DFT results

SiIn (F-43m); PBE; volume: 28.4 Å³/atom
Na3As-type Rb3Sb, -3% strain applied along the [1-100] axis; revPBE+D3; lowest optical phonon at the zone centre (negative if imaginary): 31.64 cm⁻¹
Ga-Al compound GaAl (#166); PBEsol; volume: 16.9 Å³/atom
W-Co-Al compound W3Co8Al (#160); PBEsol; magnetic moment: 0.38 μB/atom